First-principles data

## bare W(110), reaction [C4H11O3P]* + Mo(PhEt)2 → [C4H11O3P]Mo(PhEt)* + PhEt (Mo(PhEt)2 = bis(ethylbenzene)molybdenum) at a full inhibitor layer of butylphosphonic acid (bound by BuPO3H2 → PC4H10O3* + ½ H2; 5.4 per nm²), 1.48 nm² cell
rev-vdW-DF2//r²SCAN+rVV10 results
remark: not checked against measurements; from a constrained structure, not a true saddle
transition-state energy (relative to the separated reactants): 6.54 eV
activation barrier (from the adsorbed state): 7.11 eV

## a-SiO₂ (4.1 OH/nm²), reaction O-H* + Ru(EtCp)2 → O-Ru(EtCp)* + EtCpH (Ru(EtCp)2 = bis(ethylcyclopentadienyl)ruthenium) at a full inhibitor layer of benzotriazole (bound by benzotriazole + OH* → C6H4N3* + H2O; 2.1 per nm²), less one molecule per cell,, 1.45 nm² cell
optB88-vdW//r²SCAN+rVV10 results
remark: not checked against measurements; one patch of a glass that a learned potential made; the reference layer relaxed to a lower form; the slab has a lower form
transition-state energy (relative to the separated reactants): 0.52 eV
activation barrier (from the adsorbed state): 1.68 eV
reaction energy (from the separated reactants to the adsorbed products): -0.17 eV
reaction energy (from the separated reactants to the separated products): 1.22 eV

## clean Ru(0001) surface, reaction Hf(OtBu)4 → C16H35HfO4* + H* (by C-H scission; Hf(OtBu)4 = tetrakis(tert-butoxo)hafnium) at a full inhibitor layer of trimethoxy(propyl)silane (bound by Si(nPr)(OMe)3 → SiC6H15O3* + ½ H2; 1.9 per nm²), less one molecule per cell,, 1.57 nm² cell
optB88-vdW//r²SCAN+rVV10 results
remark: not checked against measurements
transition-state energy (relative to the separated reactants): -0.66 eV
activation barrier (from the adsorbed state): 0.88 eV
shift of the transition-state energy by the inhibitor (inhibited less uninhibited surface, each at its best site): 1.06 eV
reaction energy (from the separated reactants to the adsorbed products): -1.39 eV

## β-Si3N4(0001) with 6.0 OH and 6.0 NH per nm², reaction Ru(tmm)(CO)3 → Ru(tmm)(CO)2* + CO (Ru(tmm)(CO)3 = tricarbonyl(trimethylenemethane)ruthenium) at a full inhibitor layer of (dimethylamino)trimethylsilane (bound by SiMe3(NMe2) + H* → SiC3H9* + C2H7N; 2.0 per nm²), less one molecule per cell,, 1.50 nm² cell
rev-vdW-DF2//r²SCAN+rVV10 results
remark: not checked against measurements; an unconfirmed saddle; the slab has a lower form
transition-state energy (relative to the separated reactants): 1.08 eV
activation barrier (from the adsorbed state): 1.65 eV
shift of the transition-state energy by the inhibitor (inhibited less uninhibited surface, each at its best site): -0.15 eV

## a-Al₂O₃ (7.2 OH/nm²), reaction Ru(tmm)(CO)3 → Ru(tmm)(CO)2* + CO (Ru(tmm)(CO)3 = tricarbonyl(trimethylenemethane)ruthenium) at a full inhibitor layer of acetic acid (bound by AcOH + OH* → C2H3O2* + H2O; 5.4 per nm²), less one molecule per cell,, 1.11 nm² cell
optB88-vdW//r²SCAN+rVV10 results
remark: not checked against measurements; from a constrained structure, not a true saddle; one patch of a glass that a learned potential made; the reference layer relaxed to a lower form; the slab has a lower form
transition-state energy (relative to the separated reactants): 2.48 eV
activation barrier (from the adsorbed state): 3.26 eV
shift of the transition-state energy by the inhibitor (inhibited less uninhibited surface, each at its best site): 1.91 eV